We ran r²SCAN-D4/SMD//B3LYP-D4 with no outer waters on the aqueous conversion of [Sn(H3SiO4)(OH)4(H2O)]⁻ (octahedral, singlet, ligand bound by 1 O, protonated at O ×3) to [Sn(H3SiO4)(OH)4]⁻ (trigonal bipyramidal, singlet, ligand bound by 1 O, protonated at O ×3) (balanced by liquid water; ligand, in any protonation state: silicate) (remark: not checked against measurements) and found that its ΔG⦵ at 25 °C is 7.8 kJ/mol.
When an ordered monolayer of the alcohol C4H10O (R-OH → RO* + ½ H2, R = butyl) on bare Rh(111) surface (4.02 molecules per square nanometre, with 1 in the computational cell) is calculated with optB88-vdW on rev-vdW-DF2 geometries (remark: not checked against measurements; noisy by about 0.05 eV), the surface work function prior to functionalisation is 5.46 eV.
We ran B3LYP-D4/C-PCM on the first transition state in the aqueous cleavage of the Hf-O bond of Hf(OH)3-OTi(OH)3 (a cluster model of doped or mixed HfO2) by H2O2 (keeping its O-O bond) (3 further explicit waters, etchant at 1 mol/L, a path on which the metal first binds the new group; at this point: Hf-O forms) and found that its Hf-O bond distance (bond to the leaving group) is 2.053 Å, its imaginary frequency (absolute value) is 87 cm^-1, its length of the forming Hf–O bond is 3.183 Å and its ∠(incoming group···central atom–leaving group) is 75 deg.
When a Pca2_1 ZrO₂ (100) slab in vacuum (6 cation layers) (1×2 surface cell, polar axis c, bare, 2 Sc on the Zr sublattice and 1 O vacancy per 51 Å² cell, defects in the middle layers) is calculated with r²SCAN+rVV10 (remark: not checked against measurements), the mean doping-induced bond-vector change in cation layer 1 from the surface, averaged over both faces is 0.19 Å, the mean doping-induced bond-vector change in cation layer 2 from the surface, averaged over both faces is 0.24 Å and the mean doping-induced bond-vector change in cation layer 3 from the surface, averaged over both faces is 0.27 Å.
When a C atom (in C4H12NSi; bonded to 2 H, N and C; one of 2 alike) of the adsorbed product of the step O-H* + SiH2(NEt2)2 → O-SiH2(NEt2)* + HNEt2 on chlorinated alpha-Al₂O₃ (0001) with 5.1 terminal Cl per nm² plus 5.1 bridging OH per nm² (surface coverage 0.73 nm⁻²) is calculated with HSE06 ΔSCF on r²SCAN+rVV10 geometries (remark: not checked against measurements; the product may have lower forms), the C 1s CLS relative to the free SiH2(NEt2)2 molecule, C bound to 2 H, N and C is 0.62 eV.
When α-quartz SiO2(10-10) with 7.6 vicinal silanols per nm², after adsorbing 6.1 HF per nm² (1.31 nm^2 surface supercell) is calculated with HSE06//r²SCAN+rVV10, the vacuum level shift relative to the unmodified surface, referenced to the electrostatic potential deep in the slab is 0.23 eV.
When an O atom (bonded to 1 In, 1 Ga and 1 Zn; 3.88 Å from the defect) at interstitial H (charge +1; as a hydroxyl; nearest metals Zn at 2.6 Å, In at 2.6 Å, In at 2.7 Å, In at 2.7 Å and In at 2.8 Å) in amorphous In-Ga-Zn-O (In:Ga:Zn = 5:1:3) is calculated with r²SCAN (remark: such values missed their lab check; a learned potential made the glass), the ¹⁷O quadrupolar coupling constant C_Q is 4.47 MHz and the quadrupolar asymmetry is 0.39.
When crystalline InAs (F-43m) containing 6.25 Pb_In impurities per hundred In sites (1.1×10²¹ cm⁻³) (without spin-orbit coupling, r2SCAN+rVV10 cell size and shape kept as before doping, periodically spaced neutral dopants) is calculated with HSE06 on r²SCAN geometries (remark: not checked against measurements; its carriers are neither clearly free nor bound), the ΔE_V on doping (host-core aligned) is -0.020 eV, the remaining spectral weight at the top of the valence band is 99 %, the Pb character at the top of the valence band is 1.4 %, the shift of the conduction band minimum on doping, referenced to the host atomic cores is -0.270 eV, the Bloch character retained by the conduction band edge is 87 % and the Pb contribution to the conduction band minimum is 7.3 %.